Computed values

* InAs(110) surface without adsorbates, reaction Ti(NMe2)4 → Ti(NMe2)3* + NMe2* (dissociative adsorption), surface supercell of 1.57 nm²: rev-vdW-DF2//r²SCAN+rVV10 (remark: not checked against measurements) E_ads of the unreacted molecule (negative = bound) -1.00 eV, reaction energy with the separated reactants as the zero of energy, to the product -0.58 eV
* bare GaP (001) slab with a mixed-dimer 2×4 reconstruction, reaction Ga(C2H5)3(g) → Ga(C2H5)2* + C2H5* (dissociative adsorption; Ga(C2H5)2 goes to the P atom and C2H5 to the Ga atom) at the two atoms of one dimer (bare Ga and bare P), surface supercell of 2.36 nm²: RPBE//r²SCAN+rVV10 (remark: not checked against measurements) E_ads of the unreacted molecule (negative = bound) 0.03 eV, reaction energy with the separated reactants as the zero of energy, to the product -0.68 eV
* H-terminated Ge(111) with one H per top-layer Ge atom, etch step (*Ge)3GeBr + HF(g) → (*Ge)2GeBrF + *GeH (HF breaking the Ge-Ge back bond), cell area 1.25 nm²: ωB97M-V//r²SCAN+rVV10 (remark: not checked against measurements) adsorption energy E_ads prior to reaction, with negative values for exothermic adsorption -0.25 eV, reaction energy with the separated reactants as the zero of energy 0.65 eV
* hydroxylated monoclinic ZrO2(-111), with 2.3 terminal OH, 2.3 bridging OH and 2.3 H2O per nm², reaction O-H* + Ti(OiPr)4 → O-Ti(OiPr)3* + iPrOH (first ligand exchange), 1.33 nm² cell: RPBE//r²SCAN+rVV10 (remark: not checked against measurements) E_ads of the unreacted molecule (negative = bound) 1.25 eV, reaction energy after desorption of the gaseous product, relative to the separated reactants 0.46 eV, overall reaction energy at the best site found, separated reactants to separated products 0.21 eV, E_rxn with the gaseous product still adsorbed, relative to the separated reactants 1.68 eV, ΔE_des of the gaseous product -1.22 eV
* stepped (0001) surface of 4H-SiC (bilayer step height), all other surface sites capped by H, reaction H(g) + SiH2Cl* → SiH2* + HCl(g) (abstraction by a radical) at a surface C atom at a step's edge, with an H-terminated C neighbour, 2.62 nm² supercell: HSE06-D3(BJ)//r²SCAN+rVV10 (remark: not checked against measurements) E_ads of the unreacted molecule (negative = bound) -0.16 eV, reaction energy after desorption of the gaseous product, relative to the separated reactants 0.09 eV, E_rxn with the gaseous product still adsorbed, relative to the separated reactants -0.01 eV, ΔE_des of the gaseous product 0.10 eV
* a-SiO2 with free OH at 1.4 per nm², ligand transfer O* + BF3 → O-BF2* + F*, which hands F to a top Si atom (originally bonded to 4 O), cell area 1.45 nm²: HSE06-D3(BJ)//r²SCAN+rVV10 (remark: not checked against measurements; one patch of a glass that a learned potential made; the site is in a strained three-membered ring; the surface is metastable, as it has a lower form) adsorption energy E_ads prior to reaction, with negative values for exothermic adsorption -0.46 eV, reaction energy with the separated reactants as the zero of energy -1.90 eV
* monoclinic HfO2(-111) with a hydroxylated surface: terminal OH 2.3 nm⁻², bridging OH 2.3 nm⁻², H2O 2.3 nm⁻², reaction O-H* + Ta(NMe2)5 → O-Ta(NMe2)4* + HNMe2 (first ligand exchange), surface supercell of 1.31 nm²: rev-vdW-DF2//r²SCAN+rVV10 (remark: not checked against measurements) E_ads of the unreacted molecule (negative = bound) -0.73 eV, reaction energy after desorption of the gaseous product, relative to the separated reactants -0.39 eV, overall reaction energy at the best site found, separated reactants to separated products -0.97 eV, E_rxn with the gaseous product still adsorbed, relative to the separated reactants -0.94 eV, ΔE_des of the gaseous product 0.55 eV
* AlOF (amorphous), ligand transfer F* + HCOOH → HCOO* + HF, which hands HCOO to a top Al atom (originally bonded to 4 F and 2 O), cell area 1.39 nm²: HSE06-D3(BJ)//r²SCAN+rVV10 (remark: not checked against measurements; one site of one small amorphous model; other bonds change too; the starting site has a lower form) adsorption energy E_ads prior to reaction, with negative values for exothermic adsorption -1.87 eV, energy change from the separated reactants to the products as adsorbed, desorption not included -0.32 eV
* GaN(10-10) with all outermost Ga and N atoms singly capped by F and H respectively, etch step *GaF + *NH + HF(g) → *GaF-F + *NH-H (HF splitting its H-F bond over GaF and NH), in-plane cell area of 0.99 nm²: r²SCAN+rVV10 (remark: not checked against measurements) adsorption energy ΔE_ads of the unreacted species (more negative = more strongly bound) -0.63 eV, product energy minus the sum of the isolated reactant energies 0.71 eV
* bare InP(110), reaction AlMe3 → AlMe2* + Me* (dissociative adsorption), 1.47 nm² cell: r²SCAN+rVV10 (remark: not checked against measurements) E_ads of the unreacted molecule (negative = bound) -1.45 eV, reaction energy with the separated reactants as the zero of energy, to the product -1.31 eV, reaction energy for the lowest-energy site found, from separated reactants to product -1.42 eV
* hydroxylated (111) surface of bixbyite-type In2O3, bearing 3.4 bridging OH groups per square nanometre, reaction OH* + H2O2 → OOH* + H2O (surface group's replacement), surface supercell of 1.78 nm²: RPBE//r²SCAN+rVV10 (remark: not checked against measurements) E_ads of the unreacted molecule (negative = bound) -0.68 eV, reaction energy after desorption of the gaseous product, relative to the separated reactants -0.10 eV, E_rxn with the gaseous product still adsorbed, relative to the separated reactants -0.35 eV, ΔE_des of the gaseous product 0.25 eV
* clean (111) surface of silicon in its 2×2 adatom reconstruction, reaction GeH3SiH3(g) → GeH3* + SiH3* (dissociative adsorption; GeH3 goes to the Si adatom and SiH3 to the Si rest atom) at an adatom and the nearest rest atom (bare Si and bare Si), surface supercell of 1.54 nm²: HSE06-D3(BJ)//r²SCAN+rVV10 (remark: not checked against measurements) E_ads of the unreacted molecule (negative = bound) -0.56 eV, reaction energy with the separated reactants as the zero of energy, to the product -2.46 eV
* H-passivated AlN(0001) (2×2) surface with N adatoms, reaction GeH4(g) + H* → GeH3* + H2(g) (exchange with a surface group; the molecule's H atom bonds to the surface group's H atom, and the rest of the molecule stays on the surface) at a surface N adatom, surface supercell of 1.00 nm²: r²SCAN+rVV10 (remark: not checked against measurements) E_ads of the unreacted molecule (negative = bound) -0.24 eV
* bare Au(111) facet, reaction AlMe3 → AlMe2* + Me* (dissociative adsorption), surface supercell of 1.16 nm²: rev-vdW-DF2//r²SCAN+rVV10 (remark: not checked against measurements) E_ads of the unreacted molecule (negative = bound) -0.72 eV, reaction energy with the separated reactants as the zero of energy, to the product -0.85 eV
* clean GaAs(110), strained by −3.0% in its plane, reaction AsH3(g) → AsH2* + H* (dissociative adsorption; AsH2 goes to the Ga atom and H to the As atom) at two bonded surface atoms (bare Ga and bare As), 1.27 nm² cell: RPBE//r²SCAN+rVV10 (remark: not checked against measurements) E_ads of the unreacted molecule (negative = bound) -0.01 eV, reaction energy with the separated reactants as the zero of energy, to the product 0.51 eV, reaction energy for the lowest-energy site found, from separated reactants to product -0.06 eV
* 2×1 reconstruction of the clean Si(001) surface, reaction SiH3Cl(g) → SiH2Cl* + H* (dissociative adsorption) at neighbouring atoms of two dimers in one row (bare Ge and bare Ge), surface supercell of 2.36 nm²: r²SCAN+rVV10 (remark: not checked against measurements) E_ads of the unreacted molecule (negative = bound) -0.47 eV
* MgF2 (110), ligand transfer F* + GeCl4 → Cl* + GeFCl3, which hands Cl to a top Mg atom (originally bonded to 5 F), cell area 1.58 nm²: r²SCAN+rVV10 (remark: not checked against measurements) adsorption energy E_ads prior to reaction, with negative values for exothermic adsorption -0.77 eV
* a-Al2O3 with 7.2 F/nm², ligand transfer F* + AlCl2(CH3) → Cl* + AlFCl(CH3), which hands Cl to a top Al atom (originally bonded to 2 O and 2 F), cell area 1.11 nm²: r²SCAN+rVV10 (remark: not checked against measurements; one patch of a glass that a learned potential made; the surface is metastable, as it has a lower form) adsorption energy E_ads prior to reaction, with negative values for exothermic adsorption -1.95 eV, ΔE_r from isolated reactants to desorbed products -0.01 eV, energy change from the separated reactants to the products as adsorbed, desorption not included -1.49 eV, energy change on desorption of the gaseous product 1.48 eV
* diamond(111), with one H on each top C atom, etch step (*C)3CH + O(g) → (*C)3C• + OH(g) (O• taking H), 0.88 nm² cell: HSE06-D3(BJ)//r²SCAN+rVV10 (remark: not checked against measurements; the gas has taken charge in one state, which semilocal DFT tends to put too low) adsorption energy E_ads prior to reaction, with negative values for exothermic adsorption -0.13 eV
* TiN(111), with a full layer of NH in the places of the next N, reaction N-Ti(C5H5)(NMe2)2* + NH3 → N-Ti(C5H5)(NH2)(NMe2)* + HNMe2 (co-reactant's ligand exchange; following N-H* + TiCp(NMe2)3 → N-Ti(C5H5)(NMe2)2* + HNMe2; the grafted Ti is bonded to one N of the surface), surface supercell of 0.93 nm²: r²SCAN+rVV10 (remark: not checked against measurements) E_ads of the unreacted molecule (negative = bound) -0.44 eV, reaction energy after desorption of the gaseous product, relative to the separated reactants 0.13 eV, overall reaction energy at the best site found, separated reactants to separated products -0.47 eV, E_rxn with the gaseous product still adsorbed, relative to the separated reactants -0.31 eV, ΔE_des of the gaseous product 0.44 eV
* HfF4 (100), ligand transfer F* + TiCl4 → Cl* + TiFCl3, which hands Cl to a top Hf atom (originally bonded to 6 F; already with 1 Cl in place of as many F), cell area 1.52 nm²: RPBE//r²SCAN+rVV10 (remark: not checked against measurements) adsorption energy E_ads prior to reaction, with negative values for exothermic adsorption 0.95 eV, ΔE_r from isolated reactants to desorbed products 0.41 eV, energy change from the separated reactants to the products as adsorbed, desorption not included 0.97 eV, energy change on desorption of the gaseous product -0.56 eV
* amorphous Si2N2O with 1.7 NH2, 3.4 OH and 3.4 NH per nm², etch step (*NH)2(*O)SiF + H2O(g) → (*NH)2SiF(OH) + *OH (H2O breaking the Si-O back bond), at the Si that starts bonded to F at 1.59, O at 1.64, N at 1.69 and N at 1.71 Å, whose 1.64 Å bond breaks, 1.18 nm² cell: rev-vdW-DF2//r²SCAN+rVV10 (remark: not checked against measurements; one patch of a glass that a learned potential made; one site of one small amorphous model; the surface is metastable, as it has a lower form) adsorption energy ΔE_ads of the unreacted species (more negative = more strongly bound) -0.50 eV
* β-Si3N4(0001) surface with 6.0 NH2/nm² and 6.0 NH/nm², reaction N-SiH2(NH2)* + NH3 → N-SiH(NH2)2* + H2 (co-reactant's ligand exchange; following N-H* + SiH2(NEt2)2 → N-SiH2(NEt2)* + HNEt2 and then N-SiH2(NEt2)* + NH3 → N-SiH2(NH2)* + HNEt2; the grafted Si is bonded to one NH of the surface), simulation cell of area 1.50 nm²: r²SCAN+rVV10 (remark: not checked against measurements) binding energy of the reactant to the surface (negative if bound) -0.43 eV, ΔE from infinitely separated reactants to infinitely separated products -0.53 eV, reaction energy ΔE at the best site sampled, with reactants and products at infinite separation -0.61 eV, net energy change for adsorption plus surface reaction, starting from separated reactants and excluding product desorption -0.59 eV, energy required to desorb the gaseous product 0.06 eV
* hydroxylated hexagonal La2O3(0001), with 10.0 OH per nm², reaction O-H* + ZnEt2 → O-ZnEt* + C2H6 (first ligand exchange), 1.20 nm² cell: HSE06-D3(BJ)//r²SCAN+rVV10 (remark: not checked against measurements) E_ads of the unreacted molecule (negative = bound) -1.36 eV, reaction energy after desorption of the gaseous product, relative to the separated reactants -1.74 eV, E_rxn with the gaseous product still adsorbed, relative to the separated reactants -2.16 eV, ΔE_des of the gaseous product 0.42 eV
* H-terminated diamond(111), reaction Cl(g) + H* → HCl(g) (abstraction by a radical) at a surface C atom, surface supercell of 0.88 nm²: HSE06-D3(BJ)//r²SCAN+rVV10 (remark: not checked against measurements; its electronic state is in doubt) E_ads of the unreacted molecule (negative = bound) -0.78 eV
* unpassivated clean InN(10-10) surface, reaction N2H4(g) → N2H3* + H* (dissociative adsorption; N2H3 goes to the In atom and H to the N atom) at two top atoms that face each other across a trough (bare In and bare N), surface supercell of 1.61 nm²: RPBE//r²SCAN+rVV10 (remark: not checked against measurements) E_ads of the unreacted molecule (negative = bound) -1.03 eV, reaction energy with the separated reactants as the zero of energy, to the product -1.55 eV
* LiF (100), ligand transfer F* + B(CH3)3 → CH3* + BF(CH3)2, which hands CH3 to a top Li atom (originally bonded to 5 F), cell area 1.18 nm²: ωB97M-V//r²SCAN+rVV10 (remark: not checked against measurements) adsorption energy E_ads prior to reaction, with negative values for exothermic adsorption -0.41 eV
* LaF3(0001), ligand transfer F* + B(CH3)3 → CH3* + BF(CH3)2, which hands CH3 to a top La atom (originally bonded to 9 F), 1.33 nm² cell: ωB97M-V//r²SCAN+rVV10 (remark: not checked against measurements) adsorption energy E_ads prior to reaction, with negative values for exothermic adsorption -0.77 eV, ΔE_r from isolated reactants to desorbed products 1.39 eV, energy change from the separated reactants to the products as adsorbed, desorption not included 0.83 eV, energy change on desorption of the gaseous product 0.55 eV